crystal & space group & functional & bulk modulus [GPa] & experiment \\
\hline
WO$_{3}$ & Pm$\bar{3}$m & DFT (r2SCAN) & 256 & WO3 (P21/c): bulk modulus 27 GPa \\